Computed values

crystal	symmetry	method	theoretical band gap [eV]
La3O6Y	C2/m	HSE	5.05
BaHf5Sn3	Cmcm	r²SCAN	0.00
Ga2MoO6	P-1	r²SCAN+U	3.00
MgMo3O6	Pc	r²SCAN+U	1.15